Calculated properties

monoclinic HfO2 (P21/c, #14), Nb atom occupying a Hf lattice site complexed with an Y atom occupying a Hf lattice site, charge -1, spin 1/2, about C1 symmetry, nucleus: O with 3 Hf at 2.10 to 2.28 Å and 1 Nb at 2.22 Å, 2.22 Å from the atom with the most spin / DD-PBE0 on HSE06 geometries (remark: the sign means little, as η is near 1) / C_Q(¹⁷O): 1.10 MHz